Simulation summary

## M-SmTaO₄
r2SCAN meta-GGA results
formation energy per atom: -3.53 eV per atom

## K₂As₂P (No. 69)
r2SCAN+rVV10 results
formation energy per atom: -0.52 eV per atom

## NaIr₄P₁₂ (No. 204)
r2SCAN meta-GGA results
formation energy per atom: -0.71 eV per atom

## Mg₃NiAg₂In₃ (No. 189)
r2SCAN meta-GGA results
formation energy per atom: -0.19 eV per atom

## RbGaH₂ (No. 62)
r2SCAN meta-GGA results
formation energy per atom: -0.31 eV per atom

## C₁₆H₁₄OS (No. 7)
r2SCAN+rVV10 results
formation energy per atom: -0.06 eV per atom

## Fe2IrPt2 (Immm)
r2SCAN meta-GGA results
formation energy per atom: -0.22 eV per atom

## C7H7Cl2CuN7 (P-1)
r2SCAN+rVV10 results
formation energy per atom: 0.06 eV per atom

## KVSe₂ (No. 166)
r2SCAN meta-GGA results
formation energy per atom: -1.17 eV per atom

## Sr₄MgIn₃ (No. 166)
r2SCAN meta-GGA results
formation energy per atom: -0.43 eV per atom

## Nb2PtGa (P4/mmm)
r2SCAN meta-GGA results
formation energy per atom: -0.51 eV per atom

## InGaThCl6 (P-31c)
r2SCAN+rVV10 results
formation energy per atom: -1.77 eV per atom

## TaFe₂Ni₉ (No. 123)
r2SCAN meta-GGA results
formation energy per atom: -0.18 eV per atom

## FeTi₆N₄ (No. 63)
r2SCAN meta-GGA results
formation energy per atom: -1.49 eV per atom

## Ba₅Ti₂As₆ (No. 55)
r2SCAN+rVV10 results
formation energy per atom: -1.24 eV per atom

## K₃SmU₂S₆ (No. 12)
r2SCAN+rVV10 results
formation energy per atom: -1.91 eV per atom

## K₂RuBr₂Cl₄ (No. 69)
r2SCAN+rVV10 results
formation energy per atom: -1.40 eV per atom

## Ta₅WMo₄ (No. 123)
r2SCAN meta-GGA results
formation energy per atom: -0.18 eV per atom

## Sc₃Fe₂Ge₃ (No. 63)
r2SCAN meta-GGA results
formation energy per atom: -0.62 eV per atom

## Na₂Cu₄S₃ (No. 12)
r2SCAN meta-GGA results
formation energy per atom: -0.62 eV per atom

## Ru₂PdAl₃ (No. 65)
r2SCAN meta-GGA results
formation energy per atom: -0.88 eV per atom

## NaLi2PuBi2 (P-3m1)
r2SCAN+rVV10 results
formation energy per atom: -0.67 eV per atom

## Hg₂CdGeF₆ (No. 12)
r2SCAN+rVV10 results
formation energy per atom: -2.04 eV per atom

## β-CsSb
r2SCAN+rVV10 results
formation energy per atom: -0.62 eV per atom

## Sr₃Zn₂Sn₄ (No. 12)
r2SCAN meta-GGA results
formation energy per atom: -0.60 eV per atom

## Cs₃ScF₆ (No. 128)
r2SCAN meta-GGA results
formation energy per atom: -3.55 eV per atom

## Rb2Ba3I8 (C2/m)
r2SCAN+rVV10 results
formation energy per atom: -1.89 eV per atom

## Ta2NiB2 (P4/mbm)
r2SCAN meta-GGA results
formation energy per atom: -0.68 eV per atom

## VW2Cr (P4/mmm)
r2SCAN meta-GGA results
formation energy per atom: 0.01 eV per atom

## Rb₂TeBr₄F₂ (No. 12)
r2SCAN+rVV10 results
formation energy per atom: -1.63 eV per atom

## Rb4CoSi2O7 (P-1)
r2SCAN+U results
formation energy per atom: -2.35 eV per atom

## Ba₄SrGa₅Sn (No. 187)
r2SCAN meta-GGA results
formation energy per atom: -0.61 eV per atom